DFT results

Q: What does DFT-r2SCAN give for the Na₂CaTi₃W₃FeCo₅As₉(101̄2) surface (space group P31m, trigonal) (spin-restricted) (remark: may be polar)?
A: The surface energy σ is 1.58 J/m^2.

Q: What does DFT-r2SCAN give for the MnFeSi₂(201) surface (space group P2₁, monoclinic)?
A: The surface energy σ is 1.98 J/m^2.